Simulation summary

## alpha-Al2O3 (R-3c), vacancy of Al, charge 0, spin 3/2, about C3 symmetry, nucleus: Al with 6 O at 1.84 to 1.99 Å, 1.87 Å from the atom with the most spin, mean of 3 alike
HSE06 results
remark: the ground state is unsure; the isotropic part lacks core polarization
a_iso(²⁷Al): -6.63 MHz
axial part b of the aluminum-27 hyperfine interaction (A∥ = A_iso + 2b): 0.43 MHz

## aluminum nitride (AlN), Si_Al, charge 0, spin 1/2, about Cs symmetry, nucleus: Al with 4 N at 1.88 to 1.95 Å, 2.85 Å from the atom with the most spin, mean of 2 alike
PBEsol on HSE06 geometries results
remark: this charge is never the stable one; the isotropic part lacks core polarization
a_iso(²⁷Al): 18.7 MHz
axial part b of the aluminum-27 hyperfine interaction (A∥ = A_iso + 2b): 5.88 MHz